| Crystal | Space group | Case | Method | Remark | Result |
|---|---|---|---|---|---|
| ordered InAs0.4Sb0.6 | Cm, No. 8 | Sn replacing Sb (site 2 of 3), substituted fraction x = 1/9 | optB88-vdW | doubtful: it includes the strain energy of another functional's geometry | substitution energy E_sub 0.75 eV |
| ordered Ta0.75Nb0.25PtSi | Pm, No. 6 | - | OFR2 | doubtful: it includes the strain energy of another functional's geometry | heat of formation -0.73 eV per atom |
| B2CaLaNi6Pt2 | P6/mmm, No. 191 | neutral Ni antisite on the B site, 36-atom supercell, elemental reference states | PBEsol | - | E_f 3.16 eV |
| ordered Hf0.5Zr0.5Ir2Zn | P4/mmm, No. 123 | - | LDA | doubtful | D(E) averaged from about 0.4 eV below to about 0.4 eV above EF 0.217 states/eV per atom |
| Gd2O7Ti2 | Fd-3m, No. 227 | Hf replacing Ti, substituted fraction x = 1/8 | PBEsol | doubtful | substitution energy E_sub -0.94 eV |
| Al2As6BGa3 | C2, No. 5 | - | GFN1-xTB (tight binding) | - | incompressibility 69 GPa |
| Bi2STe2 | P-1, No. 2 | - | PBEsol | - | lattice parameter a 4.309 angstrom; lattice constant b 6.237 angstrom; unit-cell edge length c 12.01 angstrom |
| Cu3Sr | - | (11-20) surface slab, around 10 angstroms thick, outermost copper swapped out for gold | r2SCAN | - | calculated band gap Eg 0.00 eV |
| La3RuSn | P21/m, No. 11 | - | r2SCAN | - | D(E) averaged from about 0.2 eV below to about 0.2 eV above EF 0.734 states/eV per atom |
| Ni4RhTa | F-43m, No. 216 | - | HSE06 | - | cell volume per atom 11.8 Å³ per atom |
| CrNi7 | P4/mmm | Mo substituting for Cr, 1 in 4 | r2SCAN | - | D(E) averaged from about 0.4 eV below to about 0.4 eV above EF 1.260 states/eV per atom; spin polarisation in the vicinity of the Fermi level -25.33 %; M_tot per cell 18.94 Bohr magnetons; maximum site-projected spin moment 2.456 Bohr magnetons |
| Al3IrMg2 | R-3m, No. 166 | Mn replacing Ir, substituted fraction x = 1/8 | LDA | doubtful: it includes the strain energy of another functional's geometry | substitution energy E_sub 1.86 eV |